Simulation summary

Within LDA, AgInGa [Ima2] is found to have a DOS within ~0.2 eV of EF of 0.375 states/eV per atom. Within v2-sregTM, Ti4AlSiN2 [P-6m2] is found to have a DOS within ~0.2 eV of EF of 0.451 states/eV per atom. Ta2CdCl6 [C2/m] was studied in PBEsol (remark: doubtful), where its DOS within ~0.2 eV of EF equals 0.327 states/eV per atom. Within r2SCAN+SOC, Sr2ZnCd3Al2Si2 [C2] is found to have a DOS within ~0.2 eV of EF of 0.239 states/eV per atom. Within SG4, Y2S [P4/nmm] is found to have a DOS within ~0.2 eV of EF of 0.837 states/eV per atom. Within r2SCAN, SrAuPtSi2 [I-4m2] is found to have a DOS within ~0.2 eV of EF of 0.436 states/eV per atom, an isotropically averaged Drude plasma energy of 5.427 eV, a basal-plane Drude plasma energy ħω_p of 5.394 eV, a ħω_p,c of 5.493 eV, an orientation-averaged ρλ product of 12.96 10⁻¹⁶ Ω m² and a ρλ perpendicular to the c-axis of 12.86 10⁻¹⁶ Ω m². Within LDA, WTaC2 [Pmm2] is found to have a DOS within ~0.2 eV of EF of 0.604 states/eV per atom and a Fermi-surface average of vF of 3.798 10⁵ m/s. Within HISS, TaGe2 [I4/mmm] (cell parameters taken from MoGe2) is found to have a DOS within ~0.2 eV of EF of 0.189 states/eV per atom and a Fermi-surface average of vF of 10.99 10⁵ m/s. SnGeSi [C2/m] (biaxially strained by -0.8% in the (100) plane) was studied in rev-vdW-DF2, where its DOS within ~0.2 eV of EF equals 0.030 states/eV per atom. TaNbSi2As2 [P4mm] was studied in r2SCAN+SOC, where its DOS within ~0.2 eV of EF equals 0.203 states/eV per atom. Within WC, ScIrCoIn [F-43m] is found to have a DOS within ~0.2 eV of EF of 0.411 states/eV per atom and a Fermi-surface average of vF of 2.935 10⁵ m/s. Ti4TaIr3 [I4/mmm] was studied in BLYP, where its DOS within ~0.2 eV of EF equals 0.448 states/eV per atom. LaFeGe3 [I4mm] (biaxially strained by -1.5% in the (001) plane) was studied in r2SCAN+SOC, where its DOS within ~0.2 eV of EF equals 0.466 states/eV per atom, its strain energy per atom equals 5.377 meV/atom and its mean in-plane normal stress in the tension-positive convention equals -3.181 GPa. Ti3Rh2Ag [P4/mmm] was studied in r2SCAN (remark: doubtful), where its DOS within ~0.2 eV of EF equals 0.801 states/eV per atom. Within PBEsol, YHf2B6 [P6/mmm] (on the lattice of ScHf2B6) is found to have a DOS within ~0.2 eV of EF of 0.145 states/eV per atom. CaAgI5Br [P1] was studied in HSE06, where its DOS within ~0.2 eV of EF equals 0.352 states/eV per atom, its shear modulus (VRH average) equals 4.91 GPa, its Hill-averaged Young's modulus equals 12.94 GPa, its Poisson's ratio (Voigt–Reuss–Hill average) equals 0.317, its longitudinal wave speed cL in a polycrystal equals 2.021 km/s and its S-wave velocity of the polycrystalline material equals 1.046 km/s. Within LAK, B2 TiRu [Pm-3m] (sheared by +6.75% between the [001] and [110] axes) is found to have a DOS within ~0.2 eV of EF of 0.210 states/eV per atom, a Fermi-surface average of vF of 7.027 10⁵ m/s, a strain energy per atom of 20.10 meV/atom and a shearing stress of 6.533 GPa. Nb6PtAg [Pm-3] was studied in optB88-vdW, where its DOS within ~0.2 eV of EF equals 1.255 states/eV per atom. Y2SbTe [P4/mmm] (on the lattice of In2SbTe) was studied in rSCAN, where its DOS within ~0.2 eV of EF equals 0.362 states/eV per atom and its Fermi-surface average of vF equals 7.484 10⁵ m/s. Within HSE06, In3SbP2As2 [Amm2] is found to have a DOS within ~0.2 eV of EF of 0.173 states/eV per atom. Ge3C [R3m] was studied in r2SCAN (remark: doubtful: the average over energy may be far from the value at the Fermi level itself, and can even change the other way), where its DOS within ~0.2 eV of EF equals 0.107 states/eV per atom. ZrMoNiSi3 [Amm2] was studied in HSEsol, where its DOS within ~0.2 eV of EF equals 0.282 states/eV per atom, its shear modulus (VRH average) equals 83.43 GPa, its Hill-averaged Young's modulus equals 215.1 GPa, its Poisson's ratio (Voigt–Reuss–Hill average) equals 0.289, its longitudinal wave speed cL in a polycrystal equals 6.683 km/s and its S-wave velocity of the polycrystalline material equals 3.641 km/s. Within r2SCAN, Dy2Ni2Te [P-6m2] is found to have a DOS within ~0.2 eV of EF of 2.580 states/eV per atom, a spin polarization near the Fermi level of -81.47 % and a largest on-site spin moment of 4.629 Bohr magnetons. Within PBEsol, Pd5Al3 [Cmmm] is found to have a DOS within ~0.2 eV of EF of 0.380 states/eV per atom, a shear modulus (VRH average) of 54.06 GPa, a Hill-averaged Young's modulus of 147.2 GPa, a Poisson's ratio (Voigt–Reuss–Hill average) of 0.362, a longitudinal wave speed cL in a polycrystal of 5.265 km/s and a S-wave velocity of the polycrystalline material of 2.449 km/s.